Calculated properties

* LiCu2BiS4 (space group I-42m): r²SCAN (remark: without LO-TO splitting) highest-frequency Γ mode without LO–TO splitting 406 cm-1
* SiGe (space group R3), at 2.5 GPa: PBEsol mean atomic volume 18.7 Å^3/atom
* PdZnAgCu (space group P4mm): PET-OMAD-S (machine-learned potential) GH 30.90 GPa, Young's modulus E in the Hill approximation 86.27 GPa, elastic constant C11 142.7 GPa, elastic constant C12 133.1 GPa, elastic constant C13 136.5 GPa, elastic constant C33 152.1 GPa
* K3Ta2NbO9 (space group P-3m1): r²SCAN mean atomic volume 12.7 Å^3/atom